| Crystal | Space group | Theory | Result |
|---|---|---|---|
| HfSbTe | Immm, #71 | r²SCAN+rVV10 | net magnetic moment 0.00 μB/atom |
| Dy$_{6}$WO$_{12}$ | R-3, #148 | r²SCAN+rVV10 | volume 13.3 Å³/atom |